Computed values

Compound, System, Functional, Lowest optical-branch frequency at the BZ center (negative for an imaginary mode) [cm⁻¹], Mean clamped-ion dielectric constant, measured
α-quartz SiO2, uniaxial strain ε = +2.25% along [0001], GGA-PBEsol, 112.0, 2.454, "unstrained SiO2 (α-quartz, P3121): electronic permittivity = 2.4"